According to HSEsol, a two-dimensional (2D) nanosheet of Sb<sub>4</sub>Se<sub>5</sub>S has a calculated band gap of 1.55 eV.